Simulation summary

Pt2S3Se3Ta [P3m1, trigonal], uniaxial strain ∥ [1-100]: -2.4% by HSE12s → DOS within ~0.2 eV of E_F 0.189 states/eV per atom
NaCl-type baria, +1.5% [001]/[110] shear strain by HSE06 → theoretical band gap E_g 3.33 eV [measured: unstrained BaO (NaCl structure, Fm-3m): band gap 3.98 eV (2 K, direct, at X)]
BeCd3Te4 [R3m, rhombohedral] by r²SCAN → theoretical smallest valence-to-conduction band gap at the same k-point 1.465 eV
Cd2Hg2Se3Te [Pm, monoclinic], +1.5% (100) biaxial strain, out-of-plane dimension fixed by HSE06 → theoretical smallest valence-to-conduction band gap at the same k-point 0.276 eV
Al2AsIn3Sb4 [R3m, rhombohedral], -2% (10-10) biaxial strain by PBEsol → ε_zz (z normal to the (10-10) plane) 1.625 %
Cu2Ga2ScY [P-3m1, trigonal], under 6 GPa by HSE06 (remark: without LO-TO splitting) → highest Γ-point phonon frequency 257 1/cm
Ba2F2Te2Zn [P-4m2, tetragonal], +1.12% [001]/[100] shear strain by HSE06 → theoretical smallest valence-to-conduction band gap at the same k-point 2.399 eV
ordered MgSe0.5Te0.5 [R-3m, rhombohedral], -0.8% (0001) biaxial strain by r²SCAN → E_strained − E_unstrained 1.203 meV/atom, average in-plane stress (tensile positive) -1.030 GPa
NS [P21/c], at 1.5 GPa by r2SCAN+D3(BJ) → average volume per atom 15.5 A^3/atom
BaZn2AlSn [Fmm2] by PBEsol → average volume per atom 23.3 A^3/atom
CMo3NRu [C2, monoclinic] by PBEsol → DOS within ~0.4 eV of E_F 0.644 states/eV per atom
Co9Ta2Ti [P-3m1, trigonal], +3% (0001) biaxial strain by r2SCAN+SOC → DOS within ~0.4 eV of E_F 0.986 states/eV per atom, E_strained − E_unstrained 33.28 meV/atom, average in-plane stress (tensile positive) 14.71 GPa